Computed values

When tetragonal Ti4TaCo5 [P4/mmm] is calculated with PBEsol, the atomic volume is 13 Å³ per atom.
When chalcopyrite Ga0.5Al0.5P is calculated with PBEsol, the atomic volume is 20 Å³ per atom.